formula & symmetry & case & theory & remark & result \\
\hline
In2Ga2Se3Te & - & sheet, +1.5% biaxial strain in its plane & HSE06@PBE & - & computed band gap 1.82 eV \\
double perovskite Ba2ScTaO6 & Fm-3m & P4/mmm order with 100% unlike pairs & DFT (PBE) & doubtful: it includes the strain energy of another functional's geometry & total energy with respect to the Pmm2-ordered phase -59.68 meV/atom \\
AgCuHgI$_4$ & P222 & - & WC & - & orientationally averaged effective hole mass (harmonic average) 0.522 m_0 \\
Al$_2$Rh & P4/mmm & [100]–[001] shear strain: +4.5% & DFT (PBE) & - & density of electronic states g(E) within roughly 0.2 eV on either side of the Fermi level 0.420 states/eV per atom; Fermi velocity averaged over the Fermi surface 7.119 10⁵ m/s; strain energy 5.859 meV/atom; shear component of the stress tensor 2.545 GPa \\